Calculated properties

Formula & Symmetry & Case & Method & Remark & Base-10 logarithm of the number of vacancies per host atom needed to bind half of the chlorine atoms at 100 °C & Base-10 logarithm of the number of vacancies per host atom needed to bind half of the chlorine atoms at 400 °C & Base-10 logarithm of the number of vacancies per host atom needed to bind half of the chlorine atoms at 800 °C \\
\hline
hexagonal Pd$_{2}$Si (palladium silicide) & P$\bar{6}$2m, No. 189 & V_Si–Cl complex, energetically most favorable Si site & r2SCAN & not checked against measurements & -32.7 & -18.4 & -11.7 \\